Simulation summary

r²SCAN with HSE06 band edges predicts that a missing lithium atom (V_Li) in Li4InAsO6 (C2) (2a position (0, 0.29, 0), optimal growth conditions for forming this defect) (remark: further charges may be stable) has a defect formation energy at mid-gap of 0.91 eV.
r²SCAN with HSE06 band edges gives a substitutional iron impurity at the zinc site (Fe_Zn) in 6H-zinc sulphide (P63mc) (Wyckoff position 2b at (1/3, 2/3, 0.83), growth conditions that minimize the defect formation energy) (remark: further charges may be stable) a defect formation energy at mid-gap of 0.26 eV.
r²SCAN with HSE06 band edges predicts that Ba on Au's site in Y3Au3Sb4 (I-43d) (in the growth that favours it most) (remark: further charges may be stable) has a defect formation energy at mid-gap of 6.30 eV.
r²SCAN+rVV10 with HSE06 band edges predicts that Er on Bi's site in Bi2WO4(TeO3)2 (C2/c) (in the growth that favours it most) has a defect formation energy at mid-gap of 0.33 eV.